{"compound": "Ba2HIO", "space_group": "Cmme, no. 67", "method": "diffusion Monte Carlo on cohesion (with LDA's fixed nodes, against r2SCAN+rVV10)", "correction by diffusion Monte Carlo to the cohesive energy [eV per atom]": -0.16}
{"compound": "rock salt BaO", "method": "diffusion Monte Carlo on cohesion (with LDA's fixed nodes, against r2SCAN)", "correction by diffusion Monte Carlo to the cohesive energy [eV per atom]": -0.16}